DFT (PBEsol) run on ScGaAs2 [P3m1] finished: ρ = 4.356 g/cm³, average nearest-neighbor distance = 2.513 Å, a-axis length = 4.097 Å, unit-cell edge length c = 13.87 Å, average distance from the As site to its 4 nearest neighbors = 2.542 Å
DFT (LDA) run on In2GaSb3 [P3m1], +4.5% biaxial strain in the (10-10) plane finished: average DOS within approximately ±0.2 eV of the Fermi level = 0.066 states/eV per atom
PET-OMat-S (machine-learned potential) run on In2Ga2AlAs5 [R3m], +0.5% uniaxial strain along [11-20] finished: average volume per atom = 26.1 Å³ per atom
DFT (PBE) run on In2Ga2P3As [Pmm2] (remark: doubtful: it includes the strain energy of another functional's geometry) finished: E_form = -0.29 eV atom⁻¹
vdW-DF-cx run on ScB5P6 [Amm2], on the lattice of AlB5P6 finished: average DOS within approximately ±0.4 eV of the Fermi level = 0.167 states/eV per atom
PET-OMat-S (machine-learned potential) run on AgNiAsCl [R3m], -0.8% biaxial strain in the (0001) plane finished: average volume per atom = 18.3 Å³ per atom
DFT (PBEsol) run on Zn2HfSnO6 [R3], +2% biaxial strain in the (0001) plane, other dimensions held (remark: doubtful: the cells may differ in a second way, such as a distortion that only some of them made, so their differences needn't come from the stated change) finished: theoretical minimum direct band gap = 2.578 eV
DFT (PBE) run on CoNi3Ge4 [Pm], -3% uniaxial strain along [001], other dimensions held finished: average DOS within approximately ±0.2 eV of the Fermi level = 0.327 states/eV per atom